low-density a-InGaZnO4 model with ρ = 5.24 g·cm⁻³, In atom (with a share of the trapped electrons; neighbours O at 2.09, 2.14 and 2.18 Å; nearest metal In at 2.90 Å; 3.9 Å from the defect) at an O vacancy holding one H (charge -1; as H on metal; the missing O was bonded to 2 Ga and 1 Zn; nearest metals Ga at 1.8 Å, Ga at 1.9 Å, Zn at 2.4 Å, Zn at 3.1 Å and Zn at 3.3 Å)
functional: LAK ΔSCF on r2SCAN geometries
remark: not checked against measurements; a learned potential made the glass; metals trap two of the electrons, and in HSE06 such forms are almost never as stable as charge +1; without the cell's charged background, about 0.2 eV higher per unit of positive charge
In 3d core-level binding energy shift relative to the In average in the defect-free film: -0.59 eV